First-principles data

TASK run on H_i near a-SiO2 on β-Ga2O3(010), 3.4 Å from interface 1 in a-SiO2, bonded to 1 O for q = +1 and to 1 Si for q = -1 (remark: one site in one model; shallow levels aren't counted; its depth differs with its charge) finished: ground-state charge q at the p-type limit (E_F = VBM) of β-Ga2O3 = 1 e, stable charge state q for E_F at conduction-band minimum of β-Ga2O3 = -1 e